First-principles data

compound; symmetry; method; result
Ba2CuUO6; I4/mmm; r²SCAN shifted to the HSE06 gap; "refractive index at 589 nm (across c) 2.24; refractive index at 589 nm (along c) 2.12"
Ca2UMoO6; R3; r²SCAN+U shifted to the HSE06 gap; "refractive index at 589 nm (across c) 2.33; refractive index at 589 nm (along c) 2.32"
Ba2Mg(BO3)2; R-3m; r²SCAN shifted to the HSE06 gap; "refractive index at 589 nm (across c) 1.83; refractive index at 589 nm (along c) 1.74"
RbMgInAs2; C2/m; r²SCAN+rVV10 shifted to the HSE06 gap; "refractive index at 589 nm (at 21° from c) 2.90; refractive index at 589 nm (along b) 3.18; refractive index at 589 nm (at 30° from a) 3.26"